Computed values

## SiIN(C(CH₃)(NCH₃))(CH₃)* → Me-amd* + SiI* over NiSi(010), Ni/Si termination, axes b < a < c, Me-amd: N,N'-dimethylacetamidinate
rev-vdW-DF2 results
remark: the barrier may be too low, as DFT didn't follow the whole path
TS N···Si distance (bond cleavage): 2.42 Å
rigid-slab imaginary frequency at the first-order saddle point, given as a positive number: 17 1/cm
net adsorbate charge at the transition state from Bader analysis: -1.67 e
ΔZPE‡ (forward): -0.02 eV